Computed values

r²SCAN gives an O atom (bonded to 1 In, 1 Ga and 2 Zn; 3.82 Å from the defect) at an O vacancy holding two H (charge +2; as one H on metal and a hydroxyl; the missing O was bonded to 1 In, 1 Ga and 1 Zn; nearest metals Ga at 1.6 Å, Zn at 2.0 Å, Zn at 3.0 Å, In at 3.0 Å and In at 3.6 Å) in a-InGaZnO4 at a low density of 5.24 g/cm³ (remark: such values missed their lab check; a learned potential made the glass) a ¹⁷O quadrupole coupling C_Q (eQV_zz/h) of 2.41 MHz and an electric-field-gradient (EFG) asymmetry η of 0.40.